First-principles data

At the ωB97M-V//PBE0-D3(BJ) level, the gas-phase reaction Cu(dmap)2 + H2 → CuH(dmap) + Hdmap (dmap: 1-dimethylamino-2-propoxo) (remark: not checked against measurements; the saddle lies below the separated products; oxidative addition wasn't searched) shows an activation enthalpy at 298 K (one step, from separated reactants) of 106.7 kJ/mol, a Gibbs energy of activation at 298 K and 1 bar (one step, from separated reactants) of 142 kJ/mol, a Gibbs energy of activation at 500 K and 1 bar (one step, from separated reactants) of 168 kJ/mol and a Gibbs energy of activation at 700 K and 1 bar (one step, from separated reactants) of 193 kJ/mol.

At the PBE0-D3(BJ)//ωB97X-D3(BJ) level, the gas-phase dissociative electron attachment e⁻ + AsO2 → AsO + O⁻ (remark: not checked against measurements) shows a thermochemical threshold energy at 0 K of 2.25 eV.

At the LDA on r2SCAN+rVV10 geometries level, an unsupported 5-cation-layer ZrO₂ (-111) slab cleaved from the monoclinic P21/c phase (2 O replaced by NH on each surface per 44 Å² cell) (remark: not checked against measurements; sensitive to the arrangement of H) shows a magnitude of the difference between its faces' vacuum levels of 0.00 eV.

According to r2SCAN-D4/SMD//B3LYP-D4, the aqueous cleavage of the Sc-N bond of Sc(OH)2(H2O)-NHSc(OH)2(H2O) (a cluster model of ScN) by H2O2 (keeping its O-O bond) (3 further explicit waters, etchant at 1 mol/L, a path on which the metal first binds the new group) (remark: this method missed its lab check; the change with temperature is unreliable; the metal has fewer neighbors than in many solids, so may react far more easily than its film; the metal may hold too few waters; ωB97M-V's barriers on metals are below measured ones; forms with a further bridge, which can be much lower, were left out) has a log10 of the Eyring rate per bond in s⁻¹ (80 °C, 1 mol/L of etchant) of 4.7.

At the ωB97M-V//PBE0-D3(BJ) level, gaseous Sn(iPrCp)2 shows a ground-state spin multiplicity of 1.

At the rev-vdW-DF2 level, NO(ads) on CoSi₂(110) with Co/Si termination (remark: this method missed its lab check) shows an adsorption energy (negative if bound) of -2.17 eV and a formation energy (against NH3(g), H2O(g) and H2(g)) of 2.05 eV.

At the ωB97X-D3(BJ) level, the gas-phase transition state en route from MoO₂Cl₂ and BH₃ to the addition product MoH(O)(BH₂O)Cl₂ (S = 0 pathway, step 2 of 2) shows a magnitude of the imaginary frequency of 183 cm-1 and a total Hirshfeld charge on the first reactant's atoms of -0.06 e.

According to transition-state theory on ωB97M-V//r2SCAN+rVV10, the reaction O-H* + Ru(EtCp)2 → O-Ru(EtCp)* + EtCpH (Ru(EtCp)2 = bis(ethylcyclopentadienyl)ruthenium) at a full inhibitor layer of trimethoxy(propyl)silane (bound by Si(nPr)(OMe)3 + H* → SiC5H13O2* + CH4O; 2.5 per nm²), less one molecule per cell, on amorphous HfO2 with 6.7 OH per nm² (1.19 nm² cell, gas at 10 Pa) (remark: not checked against measurements; a surface atom is drawn up, over an unknown barrier; an unconfirmed saddle; one patch of a glass that a learned potential made; with estimated vibrations) has a Arrhenius activation energy of the reaction from the adsorbed state (250 °C) of 3.72 eV, a log10 of the rate constant of the reaction from the adsorbed state in s⁻¹ (250 °C) of -23.3, a log10 of the reverse rate constant in s⁻¹ (250 °C) of 6.8 and a log10 of the reaction probability per collision (250 °C) of -32.0.

At the PBE0-D3(BJ) on r2SCAN+rVV10 geometries level, the reaction Si-O + HF → Si-F + H-O of one molecule with one Si-O bond in non-crystalline Al₂SiO₅ (at a representative 1.64 Å Si–O bond, attacked Si coordinated by 4 O, leaving O by 1 Si and 1 Al, Si–O–Al angle 129°) (remark: a learned potential made the glass) shows a theoretical gap of the cell at Γ (before the molecule comes) of 6.47 eV.

At the RPBE on rescaled rev-vdW-DF2 geometries level, As in place of one Si atom 4.4 Å below the Si-terminated tetragonal MoSi2(112) surface (remark: the same calculation in rev-vdW-DF2 missed its lab check on pure metals) shows a substitution energy (As taken from gaseous AsH3 minus 3/2 H2, Si returned to solid Si) of 0.33 eV.

According to r2SCAN, m-phase Hf₀.₅Zr₀.₅O₂ (P21/c), Ca dopant at 3.12% of cation sites, O vacancies at 1.56% (charge-compensating) and 3.12% (uncompensated) of O sites (stress-free, Zr₁₆Hf₁₅CaO₆₁ SQS supercell, one configuration) (remark: not checked against measurements) has a shortest edge of the pseudocubic cell of 5.134 Å, a middle edge of the pseudocubic cell of 5.198 Å and a longest edge of the pseudocubic cell of 5.320 Å.

At the RPBE level, a Ta monomer on bare TiC(100) (no reaction with the surface) (remark: the same calculation in r2SCAN+rVV10 missed its lab check) shows a binding energy against the free atom (positive if bound) of 5.02 eV.